Calculated properties

Calculations on orthorhombic Sc$_{2}$NiB$_{6}$ (scandium nickel boride) [Pbam] with r2SCAN yield a nearest neighbours (B–B) of 1.68 Å, a nearest neighbours (Ni–B) of 2.21 Å and a nearest neighbours (Sc–B) of 2.44 Å. With r2SCAN, we obtain for monoclinic Y$_{2}$HfAu$_{6}$ intermetallic [C2/m] a nearest neighbours (Au–Au) of 2.91 Å, a nearest neighbours (Hf–Au) of 2.93 Å and a nearest neighbours (Y–Au) of 2.95 Å.